According to r2SCAN+rVV10 on r2SCAN geometries, an extra Pb atom in amorphous Al2O3 (charge +2, Fermi level at mid-gap, mean over cells' lowest sites) (remark: not checked against measurements; a learned potential made the glass; the glass settled further in some cells) has a solution energy (against bulk Pb) of 1.61 eV and a solution energy (against a free Pb atom) of -1.49 eV.